Computed values

4H-SiC [P63mc], F on C's site next to vanadium (V, which isn't a vacancy) on Si's site, 4H polytype, charge +2, spin 1, on the hexagonal site of C and the quasi-cubic site of Si, about C1 symmetry, nucleus: V with 3 C at 1.99 to 2.03 Å and 1 F at 2.06 Å, part of the defect and with the most spin by DD-PBE0 on HSE06 geometries (remark: not checked against measurements) -> C_Q(⁵¹V) -5.98 MHz